First-principles data

r2SCAN+U predicts that FrMgCoF6 (Imma) has an energy above the ground-state hull of 0.0 meV per atom, a D_calc of 5.08 g/cm3 and a spin-orbit-corrected formation energy per atom of -2.971 eV per atom.